| Compound | Space group | Case | Functional | Electronic DOS in a window of about ±0.2 eV centered on the Fermi energy [states/eV per atom] |
|---|---|---|---|---|
| orthorhombic TaReMo2P4 | Pmm2, #25 | +2% biaxial strain in the (001) plane | DFT (r2SCAN) | 0.395 |